According to r2SCAN+rVV10, La₄SbNSe₂ (Cmcm) has an Im ε_inter at ħω = 3 eV of 7.1 and an Im ε_inter at ħω = 5 eV of 6.3.